We ran a calculation of effective masses (r2SCAN on HSE06's structure, without spin-orbit coupling) on Ag3PS4 in Pmn21 and found that its conduction-band density of states effective mass is 0.24 m_0, its hole density-of-states effective mass is 1.03 m_0, its ⟨m_h*⟩ is 0.98 m_0, its minimum CB to CB+1 separation ΔE_min around the CBM is 0.96 eV, its minimum directional electron effective mass is 0.24 m_0 and its electron effective mass in the heaviest direction is 0.27 m_0. We ran the study of a defect (r2SCAN, against HSE06's band edges) on interstitial N in BeZnSi2P4 in I-4 and found that its defect formation energy (DFE) with E_F at the center of the band gap, under defect-favoring growth conditions is 3.49 eV and its interstitial formation energy at mid-gap (elemental reference) is 1.60 eV. We ran r2SCAN+rVV10 on La9Sb5O5 in P4/n and found that its modulus of rigidity (G) is 34 GPa and its Young's modulus is 89 GPa. When the potassium thorium oxide K4ThO4 in P-421c is calculated with r2SCAN+rVV10, the formation enthalpy is -2.19 eV per atom.